Calculated properties

| crystal | space group | system | method | remark | result |
|---|---|---|---|---|---|
| sapphire (aluminum oxide) | - | interstitial H, charge -1, S6 symmetry, local vibrational mode: the 2nd highest of 2, a bend or wag of H across its bonds to Al and Al, 2-fold degenerate | r²SCAN | - | harmonic frequency shift on replacing the defect's hydrogen with deuterium -376.5 1/cm; harmonic frequency ratio r = ω(H)/ω(D) for deuterium substitution of the defect's hydrogen 1.369 |
| zinc-blende AlP | F-43m | Sb on Al's site, charge +2, no free-carrier scattering, 1e20 defects/cm³ | r2SCAN + T-matrix and Boltzmann transport | this method missed its lab check on dopants that give free carriers; the defect's scattering is probably a little low | lattice thermal conductivity κ<sub>L</sub> at 200 K 57.8 W/m·K; lattice thermal conductivity κ<sub>L</sub> at 400 K 34.5 W/m·K; lattice thermal conductivity κ<sub>L</sub> at 600 K 25.1 W/m·K |
| gaseous Si(OMe)2 | - | name: dimethoxosilicon | ωB97M-V//ωB97X-D3(BJ) | - | Si 3s contribution to the hole orbital after ionisation without geometry relaxation 40 %; Si 3p contribution to the hole orbital after ionisation without geometry relaxation 27 %; O 2p contribution to the hole orbital after ionisation without geometry relaxation 22 %; C 2p contribution to the hole orbital after ionisation without geometry relaxation 4 %; rms radius of the hole orbital for vertical ionization 1.6 Å |
| gas-phase insertion pathway from RhCl3 + SiH2 to Rh(SiH2Cl)Cl2 | - | - | ωB97X-D3(BJ) | a ground state's spin is unsure | reaction entropy ΔS<sub>r</sub> (298 K, 1 bar) -141.2 J/(mol K); zero-point energy difference (products minus reactants) 17.8 kJ/mol |
| gas-phase dissociation MoCpCl(CO)3 → MoCl(CO)3 + Cp | - | - | B2GP-PLYP-D3(BJ)//ωB97X-D3(BJ) | not checked against measurements | 0 K bond dissociation energy 3.66 eV |
| amorphous In-Ga-Zn oxide (In:Ga:Zn = 3:1:1) | - | O atom (bonded to 4 In at 2.11 to 2.37 Å), defect-free, quenched sample 3 | LAK on r2SCAN geometries | such values missed their lab check; a learned potential made the glass | C_Q (e²qQ/h) of ¹⁷O 1.06 MHz |
| 3C-SiC | F-43m | Er on C's site, charge +3, Er relaxed off the site, like an interstitial beside a vacancy, no free-carrier scattering, 1e20 defects/cm³ | r2SCAN + T-matrix and Boltzmann transport | this method missed its lab check on dopants that give free carriers; the defect's scattering is probably a little low | mode-averaged phonon-defect scattering rate at 2 THz with only the interatomic force constants (IFCs) perturbed 0.58 ns⁻¹; mode-averaged phonon-defect scattering rate at 3 THz with only the interatomic force constants (IFCs) perturbed 6.9 ns⁻¹; mode-averaged phonon-defect scattering rate at 4 THz with only the interatomic force constants (IFCs) perturbed 230 ns⁻¹; mode-averaged phonon-defect scattering rate at 6 THz with only the interatomic force constants (IFCs) perturbed 110 ns⁻¹; mode-averaged phonon-defect scattering rate at 8 THz with only the interatomic force constants (IFCs) perturbed 220 ns⁻¹; mode-averaged phonon-defect scattering rate at 12 THz with only the interatomic force constants (IFCs) perturbed 180 ns⁻¹ |
| otherwise H-terminated Si(110) | - | band of the torsion of SiH bonded to Si (mixed with the bend of H bonded to two Si; one mode per cell) at the reacting site after the step SiH2CH3* → SiH* + CH4(g) (at two bonded surface atoms (Si-SiH2CH3 and Si-H)), 1.3 nm² surface cell | rev-vdW-DF2 | the product may have lower forms | harmonic vibrational frequency 506 1/cm |